Formula; Space group; Method; Energy relative to the C2/c structure [meV/atom]
paraelectric LN; -; WC; -29.29
tetragonal silicon dioxide; I4₁/amd, No. 141; BKS (force field); -43.28
post-perovskite MgGeO3; Cmcm; MACE-MPA-0 (machine-learned potential); 169.5
cubic antimony(III,V) oxide; Fm-3m, No. 225; SevenNet-0 (machine-learned potential); 388.7